First-principles data

crystal & space group & system & functional & remark & effective phonon energy (charge 0, along the 0/-1 configuration coordinate) [meV] & relaxation energy (charge -1, from the geometry of charge 0) [eV] & Huang Rhys factor (charge -1, from the geometry of charge 0) & effective phonon energy (charge -1, along the 0/-1 configuration coordinate) [meV] & emission width at 0 K (electron capture at charge 0) [eV] \\
\hline
monoclinic HfO2 & P21/c & Al on Hf's site, net spin 1 μB at charge 0 and 0 μB at charge -1 & DFT-r2SCAN & the same atoms are lower as another defect; such values missed their lab check & 20 & 0.96 & 25 & 32 & 0.54 \\